Simulation summary

B2 CoGa, +0.75% biaxial strain in the (111) plane; OFR2; density of electronic states g(E) within roughly 0.2 eV on either side of the Fermi level: 0.685 states/eV per atom; mean Fermi speed: 2.567 10⁵ m/s; strain energy: 0.983 meV atom⁻¹; average of the two in-plane principal stresses (tension taken as positive): 2.942 GPa
HfW3N2 (space group P4mm); rSCAN; density of electronic states g(E) within roughly 0.2 eV on either side of the Fermi level: 0.307 states/eV per atom
ScZr4TiGe4 (space group P4/m); optB86b-vdW; density of electronic states g(E) within roughly 0.2 eV on either side of the Fermi level: 0.976 states/eV per atom
tetragonal La₄PTe₃ (space group I4/mmm); DFT-r2SCAN; density of electronic states g(E) within roughly 0.2 eV on either side of the Fermi level: 0.538 states/eV per atom; relative energy vs. the Cmmm polymorph: 44.01 meV atom⁻¹
hexagonal Pt₂B (space group P6₃/mmc); r²SCAN+SOC; density of electronic states g(E) within roughly 0.2 eV on either side of the Fermi level: 0.544 states/eV per atom
rhombohedral ScPd₂Ga₄ (space group R-3m); DFT-r2SCAN; density of electronic states g(E) within roughly 0.2 eV on either side of the Fermi level: 0.321 states/eV per atom; modulus of rigidity (Hill average): 34.77 GPa; Young's modulus E in the Hill approximation: 94.62 GPa; elastic constant C11: 181.5 GPa; elastic constant C12: 97.92 GPa; elastic constant C13: 76.37 GPa
tetragonal TiCo₄Ir₃ (space group I4/mmm), at 9 GPa; DFT-r2SCAN (remark: doubtful); density of electronic states g(E) within roughly 0.2 eV on either side of the Fermi level: 0.737 states/eV per atom; spin polarisation near the Fermi level: -44.29 %; largest on-site spin moment: 1.956 Bohr magnetons
monoclinic Ti₃V₂N₄ (space group C2/m), at 4 GPa; DFT-HSE06; density of electronic states g(E) within roughly 0.2 eV on either side of the Fermi level: 0.166 states/eV per atom